Calculated properties

amorphous InGaZnO₄ (a-InGaZnO₄), In atom (with a share of the trapped electrons; neighbours O at 2.17, 2.20, 2.22 and 2.25 Å; nearest metal In at 2.84 Å; 2.03 Å from the defect) at an O vacancy (charge 0; the missing O was bonded to 2 In, 1 Ga and 1 Zn; nearest metals In at 2.0 Å, In at 2.1 Å, Ga at 2.4 Å, Zn at 2.4 Å and In at 3.2 Å); r2SCAN (remark: a learned potential made the glass); ns(defect) − ns(no defect) within the same atom's sphere 0.13